Compound  Space group  Theory  Result
Gd2Be2GeO7  P-421m  r2SCAN meta-GGA  rms displacement along one axis at 0 K (Gd) 0.031 Å; rms displacement along one axis at 0 K (Be) 0.057 Å; rms displacement along one axis at 0 K (Ge) 0.033 Å; rms displacement along one axis at 0 K (O) 0.054 Å
CaZrN$_2$  R-3m  r2SCAN meta-GGA  rms displacement along one axis at 0 K (Ca) 0.043 Å; rms displacement along one axis at 0 K (Zr) 0.034 Å; rms displacement along one axis at 0 K (N) 0.054 Å
Cd5SeS4  R3m  r2SCAN+rVV10  rms displacement along one axis at 0 K (Cd) 0.047 Å; rms displacement along one axis at 0 K (Se) 0.047 Å; rms displacement along one axis at 0 K (S) 0.054 Å
MgSn2O3  Pnma  r2SCAN meta-GGA  rms displacement along one axis at 0 K (Mg) 0.053 Å; rms displacement along one axis at 0 K (Sn) 0.037 Å; rms displacement along one axis at 0 K (O) 0.058 Å
K2S2O5  P21/m  r2SCAN meta-GGA  rms displacement along one axis at 0 K (K) 0.065 Å; rms displacement along one axis at 0 K (S) 0.055 Å; rms displacement along one axis at 0 K (O) 0.079 Å
Ca$_3$SiO  Pnma  r2SCAN meta-GGA  rms displacement along one axis at 0 K (Ca) 0.054 Å; rms displacement along one axis at 0 K (Si) 0.057 Å; rms displacement along one axis at 0 K (O) 0.057 Å
Ba$_2$Ca$_2$BiAsO  I4mm  r2SCAN+rVV10  rms displacement along one axis at 0 K (Ba) 0.041 Å; rms displacement along one axis at 0 K (Ca) 0.051 Å; rms displacement along one axis at 0 K (Bi) 0.034 Å; rms displacement along one axis at 0 K (As) 0.046 Å; rms displacement along one axis at 0 K (O) 0.064 Å
Ba$_2$YCr$_3$O$_7$  Pmmm  r2SCAN+U  rms displacement along one axis at 0 K (Ba) 0.034 Å; rms displacement along one axis at 0 K (Y) 0.036 Å; rms displacement along one axis at 0 K (Cr) 0.038 Å; rms displacement along one axis at 0 K (O) 0.057 Å
Ba2MnO4  I4/mmm  r2SCAN+U  rms displacement along one axis at 0 K (Ba) 0.034 Å; rms displacement along one axis at 0 K (Mn) 0.038 Å; rms displacement along one axis at 0 K (O) 0.059 Å
Al5C3N  P63/mmc  r2SCAN meta-GGA  rms displacement along one axis at 0 K (Al) 0.046 Å; rms displacement along one axis at 0 K (C) 0.051 Å; rms displacement along one axis at 0 K (N) 0.048 Å
YCo3Ga2  P6/mmm  r2SCAN meta-GGA  rms displacement along one axis at 0 K (Y) 0.041 Å; rms displacement along one axis at 0 K (Co) 0.042 Å; rms displacement along one axis at 0 K (Ga) 0.041 Å
Zr2RuPtBi2  I-42d  r2SCAN meta-GGA  rms displacement along one axis at 0 K (Zr) 0.035 Å; rms displacement along one axis at 0 K (Ru) 0.033 Å; rms displacement along one axis at 0 K (Pt) 0.030 Å; rms displacement along one axis at 0 K (Bi) 0.029 Å
AgCuAl$_2$S$_4$  I-42m  r2SCAN meta-GGA  rms displacement along one axis at 0 K (Ag) 0.052 Å; rms displacement along one axis at 0 K (Cu) 0.055 Å; rms displacement along one axis at 0 K (Al) 0.052 Å; rms displacement along one axis at 0 K (S) 0.051 Å
FeUO4  Pca21  r2SCAN+U  rms displacement along one axis at 0 K (Fe) 0.043 Å; rms displacement along one axis at 0 K (U) 0.026 Å; rms displacement along one axis at 0 K (O) 0.059 Å
Ba3Al(BO3)3  R-3  r2SCAN meta-GGA  rms displacement along one axis at 0 K (Ba) 0.036 Å; rms displacement along one axis at 0 K (Al) 0.044 Å; rms displacement along one axis at 0 K (B) 0.052 Å; rms displacement along one axis at 0 K (O) 0.057 Å
Rb$_2$BiMoO$_4$(PO$_4$)  Ibca  r2SCAN meta-GGA  rms displacement along one axis at 0 K (Rb) 0.054 Å; rms displacement along one axis at 0 K (Bi) 0.033 Å; rms displacement along one axis at 0 K (Mo) 0.041 Å; rms displacement along one axis at 0 K (P) 0.043 Å; rms displacement along one axis at 0 K (O) 0.068 Å